1. GaTaVO6 in P42nm: r2SCAN+U distance to the next valence band of its spin 0.56 eV
2. AuBiSb2 in C2/m: r2SCAN+rVV10 reflectance (450 nm) 81 %, reflectance (550 nm) 83 %, reflectance (633 nm) 84 %, reflectance (650 nm) 84 %